{"compound": "4H-SiC", "system": "Au-for-Si substitution, 4H polytype, hexagonal (h) Si site, neutral, 3 unpaired electrons, 1e20 defects/cm³", "method": "PBEsol (partly with r2SCAN force constants) + T-matrix and Boltzmann transport", "remark": "the same calculation in r2SCAN missed its lab check; leaves out scattering by the defect's spin or reorientation; from a small supercell, whose images affect the defect strongly", "lattice thermal conductivity at 300 K (perpendicular to c) [W/(m K)]": 135, "lattice thermal conductivity at 300 K (along c) [W/(m K)]": 120}